Simulation summary

Compound; Space group; System; Method; Remark; Result
MnCu5Al; P4/mmm, tetragonal; on the lattice of MnAu5Al; DFT-PBEsol; -; magnetic moment per atom 0.00 μ_B/atom
KCoF3; P4/mmm; -; SCAN; -; magnetic moment per atom 0.00 μ_B/atom
KHSe; P21/m, monoclinic; -; DFT-PBEsol; -; bulk modulus K 14 GPa
Sr2CuCrO3S; Pmmn, orthorhombic; spins 90° spiral; DFT-HSE06; -; highest spin moment of any atom 2.767 μB
WTiMo2S8; Imm2, orthorhombic; +2.4% uniaxial strain along [001], other dimensions held; r2SCAN+D3(BJ); -; "electronic density of states near the Fermi level (within about 0.4 eV) 0.255 states/eV per atom; strain-induced change in total energy 6.502 meV/atom; longitudinal stress in uniaxial tension (+) or compression (−) 4.925 GPa"
Tl2MnSiS4; I-42m, tetragonal; on the lattice of Tl2MnSiSe4; DFT-HSE06; -; computed band-gap energy 1.54 eV
TiPtCo2; P21/m, monoclinic; -; BEEF-vdW; doubtful: it includes the strain energy of another functional's geometry; ΔE_f -0.40 eV atom⁻¹
molybdenum iron boride; P4/mbm, tetragonal; +2.4% biaxial strain in the (110) plane; DFT-r2SCAN; -; relative change in the (110) interplanar spacing -1.468 %
In3Sc2N5; C2/m; +3% uniaxial strain along [001]; DFT-HSE06; -; computed band-gap energy 2.15 eV
La2PdMgSb2O2; P-4m2; -; MACE-MPA-0 (machine-learned potential); -; bulk modulus K 77 GPa
Sc4Hf2TlIn; P4/mmm, tetragonal; -; DFT-r2SCAN; -; volume per atom 22.9 Å³/atom
BaPb3S4; Cmmm, orthorhombic; -; TPSS; -; computed minimum vertical band gap 0.986 eV
V6C3B; R3, rhombohedral; on the lattice of V6C3N; SCAN; -; electronic density of states near the Fermi level (within about 0.2 eV) 0.500 states/eV per atom
Nb4C3P; R-3m, rhombohedral; -; DFT-r2SCAN; -; "C33 418.3 GPa; C44 135.9 GPa; Hill-averaged Poisson ratio 0.268; longitudinal sound velocity v_l (polycrystalline) 7.853 km/s; S-wave velocity of the polycrystalline material 4.419 km/s; Debye temperature Θ_D from the average sound velocity 630.7 K"
PbSn4Se5; C2/m, monoclinic; +2.4% biaxial strain in the (001) plane; SevenNet-l3i5 (machine-learned potential); -; volume per atom 29.0 Å³/atom
Y2C3N6; C2/m, monoclinic; +2% uniaxial strain along [010]; DFT-PBEsol; -; "strain-induced change in total energy 1.491 meV/atom; longitudinal stress in uniaxial tension (+) or compression (−) 2.046 GPa"